Calculated properties

We ran PBE on Cs5KZnSe4 (Cc) and found that its atomic volume is 41.0 Å³ per atom.

We ran LDA on Re2WO9 (P-3m1) (remark: doubtful) and found that its atomic volume is 13.3 Å³ per atom.

When CuAu-ordered Ga2PAs is calculated with GFN1-xTB (tight binding), the atomic volume is 23.2 Å³ per atom.

We ran PET-OMAD-S (machine-learned potential) on SnSiGe2 (P3m1) and found that its atomic volume is 24.7 Å³ per atom.